Q: What does r2SCAN ΔSCF on r2SCAN+rVV10 geometries give for a C atom (in C6H20InN3; bonded to 3 H and N; 1.2 Å above the adsorbate-free surface's top heavy atom) of reacted In(NMe2)3 (turned into C6H20InN3 (with H2 from the slab, on O)) on low-cristobalite SiO2 (101) facet terminated by single silanols at 4.9/nm² (0.61 nm⁻² coverage) (remark: its lab check passed, but had no case like this; other products may be lower)?
A: The core-level C 1s binding energy (from the vacuum level of the adsorbate-free surface, calibrated to one measured line) is 291.04 eV.